Computed values

crystal, case, theory, remark, ¹⁷O C_Q [MHz]
underdense amorphous InGaZnO4 of density 4.75 g/cm³, "O atom (bonded to 2 In and 2 Zn; 3.58 Å from the defect) at interstitial H (charge -1; as a hydroxyl; nearest metals Ga at 2.5 Å, Zn at 2.7 Å, In at 2.8 Å, In at 3.1 Å and In at 3.1 Å)", LAK on r2SCAN geometries, "such values missed their lab check; a learned potential made the glass; metals trap two of the electrons, and in HSE06 such forms are almost never as stable as charge +1; includes a lasting rearrangement of the glass; the sign means little, as η is near 1", -1.84